| crystal | symmetry | system | functional | remark | result |
|---|---|---|---|---|---|
| NaGaAs | No. 12 | - | TASK | - | calculated band gap 1.06 eV |
| Nb<sub>2</sub>FeB<sub>2</sub> | No. 127 | neutral missing boron atom, 30-atom cell | r2SCAN+rVV10 | - | density of states within about 0.4 eV of the Fermi level 0.424 states/eV per atom; spin polarisation near the Fermi level 8.73 %; net spin moment of the cell 11.32 μB; largest spin moment on one atom 2.336 μB |
| Ti<sub>6</sub>Sn<sub>2</sub>O | No. 225 | neutral missing oxygen atom, 36-atom cell, from the pure elements | r2SCAN | - | formation energy 5.12 eV |
| uranium sesquinitride | No. 164 | - | LDA | - | net magnetic moment 0.56 μB per atom |
| Mg<sub>3</sub>CrPt<sub>12</sub> | No. 123 | magnesium-site zinc (site 1 of 2), 1 in 6 | PBEsol | - | density of states within about 0.4 eV of the Fermi level 0.824 states/eV per atom; spin polarisation near the Fermi level 15.94 %; net spin moment of the cell 3.872 μB; largest spin moment on one atom 2.251 μB |
| PdPt<sub>5</sub>AlIn | No. 71 | - | SCAN+rVV10 | - | volume 14.9 Å³ per atom |
| SrAgSi | No. 194 | strontium-site barium, 1 in 8 | PET-MAD-S 1.6 (machine-learned potential) | - | substitution energy 0.13 eV |
| HgZn2S2Se | R3m | (11-20) surface, 5.9 Å film | LDA | doubtful: it includes the strain energy of another functional's geometry | surface energy 0.48 J/m² |
| Ba2SrCl6 | P-62m | Se substituting for Cl (12-fold site), 1 in 36 | AM05 | - | net spin moment of the cell 1 μB; largest spin moment on one atom 0.778 μB |
| Ag4HgGe2S7 | Cc | - | r2SCANh | - | calculated widest gap near the Fermi level 1.561 eV; calculated gap between filled and empty levels 1.561 eV |
| Sn3TeSeS4 | - | freestanding sheet | r2SCAN | - | mean distance to the nearest neighbour 2.621 Å; height between the outermost atoms 3.440 Å; lattice constant a 6.532 Å; lattice constant b 11.31 Å; mean distance from Se to its 3 nearest neighbours 2.716 Å; mean distance from Te to its 3 nearest neighbours 2.894 Å |
| Ti2Ru3Sb2 | R3m | Pb substituting for Sb (11-fold site), 1 in 14 | GAM | doubtful: it includes the strain energy of another functional's geometry | substitution energy 1.93 eV |
| wurtzite-derived zinc silicon nitride | - | nitrogen-site sulfur (site 2 of 2), 1 in 16 | PET-MAD-S 1.6 (machine-learned potential) | - | substitution energy 1.76 eV |
| Mg<sub>3</sub>Y<sub>3</sub>PtPd<sub>2</sub> | No. 157 | neutral antisite magnesium on the palladium sublattice, 54-atom cell, from the pure elements | LDA | doubtful: it includes the strain energy of another functional's geometry | formation energy 2.03 eV |
| Ga<sub>4</sub>NP<sub>2</sub>Sb | No. 25 | antimony-site tellurium, 1 in 4 | r2SCAN+SOC | - | density of states within about 0.4 eV of the Fermi level 0.120 states/eV per atom |
| LaPdAuSn<sub>2</sub> (100) surface | No. 129 | 9.2 Å film | MGGAC | - | density of states within about 0.2 eV of the Fermi level 0.553 states/eV per atom |
| ZnCrPO5 | P-1 | - | PBEsol | - | largest spin moment on one atom 2.362 μB |
| Hf<sub>5</sub>Se<sub>9</sub>Te | No. 156 | selenium-site chlorine (site 1 of 9), 1 in 27 | rVV10 | - | substitution energy -0.60 eV |
| Ba2NiO4 | I4/mmm | - | r2SCAN | - | volume 14.5 Å³ per atom |
| Sc<sub>6</sub>Rh<sub>5</sub>Ge | No. 71 | - | r2SCAN+D3(BJ) | - | density of states within about 0.4 eV of the Fermi level 0.443 states/eV per atom |
| Cu2Al3 | P-3m1 | Li substituting for Al (6-fold site), 1 in 18 | r2SCAN | - | density of states within about 0.4 eV of the Fermi level 0.228 states/eV per atom |
| SrMnTeO6 | P312 | neutral Sr interstitial, 27-atom cell, from the pure elements | PBEsol | - | formation energy -1.51 eV |
| TaNb<sub>2</sub>Rh<sub>3</sub> | No. 123 | tantalum-site tungsten, 1 in 4 | r2SCAN+rVV10 | - | density of states within about 0.4 eV of the Fermi level 0.744 states/eV per atom |
| MnFeGe | Pnma | (100) surface, 12.8 Å film | vdW-DF-cx | - | work function 3.46 eV |
| Ni<sub>3</sub>Au<sub>4</sub> | No. 139 | neutral hydrogen interstitial, 35-atom cell, Ni-rich | PET-OMat-S (machine-learned potential) | - | formation energy -0.05 eV |
| Ti<sub>4</sub>Fe (100) surface | No. 87 | 3.5 Å film | HSE06 | - | calculated band gap 0.00 eV |
| Sc<sub>3</sub>Mn<sub>2</sub>PdGe<sub>3</sub> | No. 38 | neutral antisite germanium on the palladium sublattice, 36-atom cell, from the pure elements | PBEsol | not the ground state | formation energy 1.06 eV |
| Zr<sub>2</sub>SSe<sub>3</sub> | No. 31 | - | mBEEF | - | hole mass (harmonic mean over directions) 0.329 m_e |
| W5S7Se3 | Cm | sheet, 1 layer | TM | doubtful | electron affinity 3.67 eV |
| CsBiSTe | No. 160 | - | LDA | doubtful | hole mass (harmonic mean over directions) 0.641 m_e |
| Sc<sub>3</sub>SnO | No. 221 | oxygen-site hydrogen, 1 in 8 | PBEsol | - | substitution energy 4.66 eV |
| CaNbRh<sub>2</sub> (110) surface | No. 123 | 6.7 Å film | rVV10 | - | surface energy 1.49 J/m² |